First-principles data

C_N near the Al$_2$O$_3$/GaN(0001) interface, 1.5 Å into the GaN from its (0001) gallium-face interface with Al$_2$O$_3$ (interface 1)
functional: TASK
remark: one site in one model; a metastable level in HSE06; includes a wider rearrangement of the stack; the same calculation in HSE06 missed its lab check
defect transition level (+2/+1) above E$_V$ of GaN: 0.33 eV

short-circuited capacitor of tetragonal P4mm PbZr$_{0.5}$Ti$_{0.5}$O$_3$(001) with Ni-terminated NiAl(001) electrodes, 16 cation planes thick, ending in (Zr,Ti)O2 below and PbO above, ordered alloy, CsCl-type NiAl strained to fit the film, abrupt single-domain model, polarized toward the top interface
functional: RPBE on r2SCAN+rVV10 geometries
remark: not checked against measurements
out-of-plane E-field in the film (negative if depolarizing): -2.0 MV/cm

clean (110) facet of GaAs, etch step (*As)2(*AsH)GaF → the surface without it + GaF(g) (GaF leaving; once the site has reacted with 1 HF), 1.35 nm² surface cell
functional: r2SCAN+rVV10
remark: a structure isn't fully relaxed; it's only for a move to another site; the saddle may be that of another motion
outward dipole moment of the cell at the TS relative to the unreacted surface: 0.02 e Å

a-InZnO (In:Zn = 1:5), O atom (bonded to 2 In and 2 Zn; 3.15 Å from the defect) at an O vacancy (charge 0; the missing O was bonded to 1 In and 3 Zn; nearest metals Zn at 1.7 Å, Zn at 1.7 Å, Zn at 1.7 Å, In at 2.5 Å and In at 3.4 Å)
functional: HSE06 on r2SCAN geometries
remark: such values missed their lab check; a learned potential made the glass
¹⁷O quadrupolar coupling constant C_Q: -2.15 MHz

N$_2$O adsorbed on Ir(111) with a precoverage of 2.9 PF$_3$ nm⁻², surface cell area 1.03 nm²
functional: rev-vdW-DF2
closest N(ads)–Ir(surf) contact: 1.99 angstrom
closest O(ads)–Ir(surf) contact: 2.06 angstrom
d(N–N) in the adsorbate: 1.21 angstrom
N–O bond length in the adsorbate: 1.36 angstrom

monoclinic hafnium(IV) oxide, Sc–N defect pair (Sc$_{\mathrm{Hf}}$–N$_{\mathrm{O}}$), charge +1, spin 1/2, on the O site with 3 Hf at a mean 2.08 Å, about C1 symmetry, nucleus: Sc with 6 O at 2.05 to 2.26 Å and 1 N at 2.13 Å, part of the defect, 2.13 Å from the atom with the most spin
functional: HSE06
net spin within the atom's Voronoi cell: -0.003 electrons
l = 0 projected spin population in the atom's PAW sphere: -0.001 electrons
l = 1 component of the spin population in the atom's PAW sphere: -0.001 electrons
integrated d spin density inside the atomic PAW sphere: -0.006 electrons

Si(110) with adsorbed H covering the rest of the surface, band of the bend of SiH bonded to Ge and two Si (2 modes per cell) beside the reacting site before the step SiH4(g) → SiH3* + H* (at two bonded surface atoms (bare Ge and bare Ge)), cell area 1.3 nm²
functional: r2SCAN+rVV10
remark: not checked against measurements
out-of-plane IR intensity per cell: 1.3 km/mol

second TS of F⁻-induced Al–N bond scission in aqueous Al(NH$_2$)$_2$(NH$_3$)-NHAl(NH$_2$)$_2$(NH$_3$) (a molecular model of AlN), 3 further explicit waters, etchant at 1 mol/L, a path on which the metal first binds the new group; at this point: H transfer
functional: B3LYP-D4/C-PCM
Al–N_LG distance (LG: leaving group): 2.036 angstrom
unsigned wavenumber of the imaginary mode: 1184 1/cm

anatase TiO$_2$(001) with 1.6 HBr per nm² adsorbed on the clean surface, 1.28 nm² surface cell
functional: r2SCAN+rVV10
remark: a rebuilt layer, which a real surface needn't reach; the starting surface has a lower form
average Bader charge, before surface modification, on surface Ti atoms that receive 1 added Br: 2.29 e
q_Ti from Bader analysis, averaged over surface Ti with 1 bonded added Br, after modification: 2.23 e
mean d(Ti–O) of intact back bonds, pre-modification, surface Ti receiving 1 added Br: 1.966 angstrom
mean d(Ti–O) of intact back bonds, post-modification, surface Ti with 1 added Br: 1.875 angstrom

Ru$_2$Al$_3$ (I4/mmm, no. 139), Os at the Ru position, chemical potentials bounded by the elemental phases or spontaneous vacancy formation, competing compounds not considered
functional: PBEsol on r2SCAN geometries
remark: not checked against measurements
solution energy of Os under Ru-rich conditions, relative to bulk Os: 0.54 eV
solution energy of Os under Al-rich conditions, relative to bulk Os: -1.14 eV

bare InN(10$\bar{1}$0), reaction NH3(g) → NH2* + H* (dissociative adsorption; NH2 goes to the In atom and H to the N atom) at two top atoms that face each other across a trough (bare In and bare N), 1.61 nm² surface cell
functional: r2SCAN+rVV10
TS distance between the N and In atoms that become bonded: 2.20 angstrom
TS distance between the H and N atoms that become bonded: 1.32 angstrom
TS bond length of the N–H bond that is cleaved: 1.29 angstrom
lower bound on ν$_{imag}$ at the transition state: 1101 1/cm

previously adsorbate-free (110) face of rutile-structure GeO$_2$ in which 2 bromine atoms take the place of each of 5.6 oxygen atoms per nm², 1.07 nm² surface cell
functional: r2SCAN+rVV10
remark: a rebuilt layer, which a real surface needn't reach; sensitive to the slab's thickness
ΔE$_{vac}$ vs. the unmodified surface (referenced to the potential deep in the slab): -0.90 eV